DFT results

- SrCaRh4Sn4 intermetallic (space group Cmmm): DFT (LDA) (remark: doubtful: it includes the strain energy of another functional's geometry) mixing enthalpy with respect to I4/mmm SrRh2Sn2 and I4/mmm CaRh2Sn2 1.344 meV per atom